First-principles data

Compound & Space group & Case & Functional & Remark & Result \\
\hline
MgRu$_{2}$O$_{6}$ & No. 136 & F at an interstitial site & DFT (r2SCAN) & with one O atom pushed out of its site & relaxation volume Ω$_{rel}$ of an interstitial fluorine atom 8.6 Å^3 \\
Be$_{2}$GeSiN$_{4}$ & No. 82 & - & DD-RSH-CAM with spin-orbit coupling & - & theoretical band gap 5.5 eV \\
Al$_{7}$Si$_{16}$AsO$_{48}$ & No. 1 & - & r²SCAN+rVV10 & - & rigidity modulus 40 GPa; Young modulus 97 GPa \\
(123)-oriented Ca$_{3}$Zn$_{3}$Ga$_{8}$ surface & No. 71 & - & RPBE & relaxed again to a volume 8% larger than its try's & RPBE adsorption energy of H -0.064 eV; CO adsorption energy (RPBE) -0.34 eV; ΔE(*H) − ΔE(*CO) (GGA-RPBE) 0.27 eV \\
sulvanite-type copper vanadium selenide & - & - & r²SCAN+rVV10 & - & bulk modulus B 43 GPa \\
(10-12)-oriented Ba$_{2}$Ge$_{5}$Si$_{3}$O$_{18}$ surface & No. 174 & - & DFT (r2SCAN) & - & surface energy 1.2 J/m2 \\
(311)-oriented MgCu$_{5}$ surface & No. 216 & - & DFT (r2SCAN) & - & surface energy 1.4 J/m2 \\
(0001)-oriented YAgSn surface & No. 186 & - & r²SCAN+rVV10 & - & surface energy 1.4 J/m2 \\
Zn$_{2}$TeSe & No. 115 & substitutional Na impurity at the Zn site & the study of a defect (r²SCAN+rVV10, against HSE06's band edges) & - & E$_{form}$ (mid-gap Fermi level, growth conditions favoring the defect) 0.55 eV \\
Al$_{3}$BC$_{3}$ & No. 185 & - & hybrid DFT (HSE06) & - & theoretical band gap 2.6 eV \\
Sr2IrO4 & Pbam & (110) surface & DFT (r2SCAN) & - & surface energy 1.1 J/m2 \\
(112)-oriented CaLaCu$_{4}$ surface & No. 71 & - & DFT (r2SCAN) & - & surface energy 0.9 J/m2 \\
Cu2MgSiTe3S & Cm, #8 & - & the study of doping limits (r²SCAN+rVV10, against HSE06's band edges) & - & n-type doping limit below the CBM 0.985 eV; p-type pinning level E$_{pin}$ − E$_{VBM}$ -0.14 eV \\
Zr$_{2}$V$_{2}$C$_{3}$ & No. 12 & compare: mixture & DFT-PBEsol & - & PBEsol band gap 0.00 eV \\
Zn5Te4S & Imm2 & neutral S vacancy & r²SCAN+rVV10 & - & vacancy-induced Δμ$_{tot}$ 0.00 Bohr magnetons \\
(010)-oriented Y$_{2}$InSe surface & No. 63 & - & r²SCAN+rVV10 & - & electron work function 3.0 eV \\